Calculated properties

At the r²SCAN+rVV10 level, the band of the wag of CH2 bonded to C and N (2 modes per cell) at the reacting site after the step O-H* + SiMe3(NC4H8) → O-SiMe2(NC4H8)* + CH4 on a-SiO2 (4.1 OH/nm²) (1.5 nm² supercell) (remark: such values missed their lab check in r2SCAN+rVV10; one small patch, and a learned potential made the glass; the product may have lower forms) shows a harmonic vibrational frequency of the band's lowest mode of 1344 cm^-1 and an ω_harm (highest mode of the band) of 1366 cm^-1.